Computed values

monoclinic HfO2 in P21/c, Zr on Hf's site next to interstitial O, charge +1, spin 1/2, about C1 symmetry, nucleus: O with 3 Hf at 2.05 to 2.13 Å and 1 O at 2.29 Å, 2.29 Å from the atom with the most spin by r²SCAN on HSE06 geometries (remark: this charge is never the stable one) => quadrupole coupling eQVzz/h of ¹⁷O 1.14 MHz, net spin on the atom (in its Voronoi cell) 0.114 electrons